Simulation summary

Crystal & Space group & Method & Result & experimental value \\
\hline
Gd(NO3)3 & P21/c & r²SCAN+rVV10 & Bader partial charge averaged over Gd sites 2.28 e; Bader partial charge averaged over N sites 0.90 e; Bader partial charge averaged over O sites -0.55 e & - \\
NaH2PO4·2H2O & P212121 & DFT (r2SCAN) & shear modulus G 13.7 GPa; modulus of elasticity 35.2 GPa; Poisson coefficient 0.28; density 1.96 g/cm^3; bulk modulus of elasticity 25.0 GPa; universal anisotropy 0.84 & density = 1.91 g/cm³ (orthorhombic, 298 K) \\
Na₃La₂PuS₆ & #12 & r²SCAN+rVV10 & electron density-of-states effective mass 13 m_e; Nc at 300 K 1.2e+21 cm^-3; energy difference from the first conduction band to the next with the same spin 0.01 eV; separation between Ec↑ and Ec↓ 0.53 eV; m*_DOS,h 11 m_e; VB effective density of states at 300 K 9e+20 cm^-3 & - \\
SrCu2Zn5 & Immm & DFT (r2SCAN) & Bader partial charge averaged over Sr sites 1.36 e; Bader partial charge averaged over Cu sites -0.53 e; Bader partial charge averaged over Zn sites -0.06 e & - \\
CaPdNpO₆ & #163 & DFT (r2SCAN) & first-neighbor distance r(Pd–O) 2.01 Å; first-neighbor distance r(Np–O) 2.07 Å; first-neighbor distance r(Ca–O) 2.37 Å & - \\
Pd₈In₂As & #123 & DFT (r2SCAN) & principal component of the electric field gradient at the arsenic site -0.57 ×10²¹ V/m²; ηQ(As) 0.00; size of the As NMR quadrupolar coupling CQ 4.28 MHz; highest As NQR frequency 2.14 MHz & - \\
ordered In₀.₅Al₀.₅Se & #8 & r²SCAN+rVV10 & hole effective mass at 17° from the a axis 0.33 m_e; hole effective mass mh* at 17° from the (001) normal 0.80 m_e; b-axis hole mass mh,b 1.2 m_e & - \\
Mg2Zr2NiPtZn2 & P-4m2 & DFT (r2SCAN) & number of 4d electrons per zirconium atom in filled states 3.7; Zr 4d-band center vs. EF (occupied states) -2.03 eV; number of 3d electrons per nickel atom in filled states 8.9; Ni 3d-band center vs. EF (occupied states) -1.71 eV; number of 5d electrons per platinum atom in filled states 9.1; Pt 5d-band center vs. EF (occupied states) -3.63 eV & - \\
NaIn₂CrF₆ & #225 & r²SCAN+U & formation energy per atom -2.56 eV per atom & - \\
FrHCl₂ & #71 & DFT (r2SCAN) & band gap Eg neglecting spin-orbit coupling (r2SCAN) 5.81 eV & - \\
BaFe2I8 & C2/m & r²SCAN+U+rVV10 & first-neighbor distance r(Fe–I) 2.54 Å; first-neighbor distance r(Ba–I) 3.43 Å & - \\
Sc₄AgAl & #12 & DFT (r2SCAN) & resistivity–mean free path product along the worst axis 28.0 ×10⁻¹⁶ Ω m²; spin polarization P of the electric current 5 % & - \\
C6H28As4N2O20Zn4 & P-1 & r²SCAN+rVV10 & mean atoms-in-molecules (AIM) basin volume for N 8.7 Å3; mean atoms-in-molecules (AIM) basin volume for H 4.0 Å3; mean atoms-in-molecules (AIM) basin volume for Zn 9.1 Å3; mean atoms-in-molecules (AIM) basin volume for C 8.7 Å3; mean atoms-in-molecules (AIM) basin volume for As 7.8 Å3; mean atoms-in-molecules (AIM) basin volume for O 15.5 Å3 & - \\
CsCuHgS₂ & #13 & r²SCAN+rVV10 & b-axis hole mass mh,b 1.1 m_e; mh* along [101] 1.2 m_e; hole mass along an axis tilted 13° from [101̄] 2.3 m_e & - \\
KCdNiCl₆ & #5 & r²SCAN+U+rVV10 & volume per atom 26.6 Å3/atom & - \\
LaAu₁₁Sn & #12 & DFT (r2SCAN) & resistivity–mean free path product along the worst axis 23.6 ×10⁻¹⁶ Ω m² & - \\
Ca₂Au₇Sn₂ & #12 & DFT (r2SCAN) & unscreened intraband plasma energy 4.81 eV; smallest eigenvalue of the unscreened plasma frequency tensor 4.11 eV; energy of the lowest-lying plasmon 10.95 eV; Q_LSP (−ε′/ε″) at 633 nm 0.60; solar-weighted absorptance of an optically thick sample 33 %; luminous transmittance of a 10 nm thick film 29 % & - \\
ScHf₂TiN₄ & #10 & DFT (r2SCAN) & Fermi-level density of states g(EF) in the presence of SOC 0.30 per eV per atom; cohesive energy including spin-orbit coupling 6.97 eV per atom & - \\
lanthanum stannate pyrochlore & - & hybrid DFT (HSE06) & calculated bandgap 4.40 eV & band gap = 4.3 eV (pyrochlore) \\
CrTa₂Se₆ & #12 & r²SCAN+rVV10 & number of 3d electrons per chromium atom in filled states 4.8; Cr 3d-band center vs. EF (occupied states) -2.78 eV; number of 5d electrons per tantalum atom in filled states 3.7; number of 4p electrons per selenium atom in filled states 4.4; Se 4p-band center vs. EF (occupied states) -3.59 eV & - \\
Ba2NiRhBi4 & Amm2 & r²SCAN+rVV10 & stiffness matrix element C44 25.8 GPa; stiffness matrix element C55 22.1 GPa; stiffness matrix element C66 25.3 GPa & - \\
CaRu2GeN & Cmcm & DFT (r2SCAN) & interband contribution to ε2 at 3 eV 15; interband contribution to ε2 at 5 eV 5.5 & - \\
CaAg₁₁Zn & #12 & DFT (r2SCAN) & interband contribution to ε2 at 0.5 eV 95; interband contribution to ε2 at 0.75 eV 56; interband contribution to ε2 at 1 eV 35; interband contribution to ε2 at 1.25 eV 19; interband contribution to ε2 at 1.5 eV 11; interband contribution to ε2 at 2 eV 5.0 & - \\
CsHoS₂ & #194 & r²SCAN+rVV10 shifted to the HSE06 gap & RI (long-wavelength limit) 2.18; optical permittivity ε_opt 4.74; RI at 589 nm 2.27; Δn(λ → ∞) 0.048; Δn at 589 nm 0.059; νd 16 & - \\
RbNbSi₃O₉ & #188 & DFT (r2SCAN) & ΔE_hull 0.0 meV/atom; cohesive energy per atom 6.29 eV per atom; density 3.36 g/cm^3 & - \\
Ca2As & Fm-3m & r²SCAN+rVV10 & CIE 1976 lightness 50; CIELAB red-green coordinate a* 4; CIELAB b* (+ yellow, − blue) -5; C* value in CIELAB color space 7 & - \\
BaGa₂TeO₆ & #15 & DFT (r2SCAN) & first-neighbor distance r(Ga–O) 1.81 Å; first-neighbor distance r(Te–O) 1.90 Å; first-neighbor distance r(Ba–O) 2.63 Å & - \\
scandium sesquiselenide (Sc₂Se₃) & #70 & r²SCAN shifted to the HSE06 gap & refractive index for 589 nm light polarised parallel to the a-axis 3.36; refractive index along the b axis at 589 nm 3.30; nc(589 nm) 3.30 & - \\
SrUBr₆ & #15 & r²SCAN+rVV10 & principal component of the electric field gradient at the strontium site 2.50 ×10²¹ V/m²; ηQ(Sr) 0.43; size of the Sr NMR quadrupolar coupling CQ 18.5 MHz; highest Sr NQR frequency 3.03 MHz & - \\
C17H17ClO4 & P-1 & r²SCAN+rVV10 & energy spacing of the two uppermost valence bands 0.00 eV & - \\
FeP3O9 & P-1 & r²SCAN+U & first-neighbor distance r(P–O) 1.45 Å; first-neighbor distance r(Fe–O) 1.92 Å & - \\
RbLiLa2O4 & Cmcm & DFT (r2SCAN) & c-axis hole effective mass 2.5 m_e; hole effective mass along a 7.7 m_e; b-axis hole mass mh,b 12 m_e & - \\